Computed values

Within DFT (r2SCAN), a (001) slab of Sr₇W₄O₁₉ (C2/m) is found to have a surface energy of 0.77 J/m².
Ag₃Sc(PO₄)₂ (C2/m) was studied in r2SCAN+rVV10, where its E_form equals -2.08 eV per atom.